When the etch step F(g) → F (on its neighbour Si), with the surface's Si-Si parted (the first reaction of F• near the Si-Si back bond of (*Si)2SiCl2; once the site has reacted with 1 Cl2) on Si(111) with a full layer of Cl, one on each top Si atom (periodic surface cell, 1.15 nm² in area) is calculated with RPBE//r2SCAN+rVV10 (remark: r2SCAN+rVV10 missed its lab check on barriers; a barrierless path may exist; an adsorbed atom starts beneath the surface; another bond may react more easily; includes the strain of a crowded layer; its electronic state is in doubt; semilocal DFT tends to lower or remove radicals' barriers; the etchant has already bound at the start; the saddle covers only part of the step; the saddle may be that of another motion), the barrier height for the reverse reaction is 1.23 eV.
We ran hybrid DFT (HSE06) on a regular O atom near the interface of amorphous HfO2 on amorphous InGaZn4O7 (6.7 Å into the amorphous InGaZn4O7 from interface 1, total charge +1, reaction: O-H → H on another O, sought towards the channel's middle) (remark: one path at one site in one model; not checked against measurements) and found that its backward barrier is 0.23 eV.
We ran HISS on V_O defect in the interface region of a-HfO2 on a-In3GaZn2O8 (1.2 Å into the amorphous HfO2 from interface 2, total charge +2, reaction: H in the O vacancy + H on a nearby anion → the vacancy + H2) (remark: one path at one site in one model; an end point may not be fully relaxed; may include a change elsewhere in the stack; not checked against measurements) and found that its backward barrier is 0.28 eV.
We ran DFT (r2SCAN) on V_O defect in the interface region of Si4O5N2 on Si(001) (4.7 Å into the amorphous Si4O5N2 from interface 1, total charge +1, reaction: among the atoms of Si-H-Si, a step that breaks Si-H and forms N-H) (remark: one path at one site in one model; a more direct path may be much lower; the products have a lower arrangement; not checked against measurements) and found that its backward barrier is 1.02 eV.